Computed values

Within r2SCAN molecular dynamics, the recoil ejection of SiF from the surface of Si(110) with one Si-H bond per outermost atom, of which 2.4 per nm² are converted to Si-F (1.25 nm² cell, 0 K, initial velocity along the outward normal given to the whole SiF unit, which is anchored by 3 Si-Si bonds and whose Si sits 1.31 Å below the top atom) (remark: not checked against measurements) is found to have an outward kinetic energy left to the SiF once it has escaped (estimated after a recoil of 10.07 eV) of 0.52 eV.

Within r2SCAN molecular dynamics, the recoil ejection of SiF from the surface of β-Si$_{3}$N$_{4}$(0001) carrying 6.0 nm⁻² F and 6.0 nm⁻² NH (kick 50° from the outward normal at a random open azimuth to the group SiF as a whole, which has 3 Si-N bonds to the surface and whose Si lies 1.28 Å below the highest atom, 1.50 nm² cell at 0 K) (remark: not checked against measurements) is found to have an outward kinetic energy left to the SiF once it has escaped (estimated after a recoil of 27.73 eV) of 1.26 eV and an outward kinetic energy left to the SiF once it has escaped (estimated after a recoil of 29.25 eV) of 2.17 eV.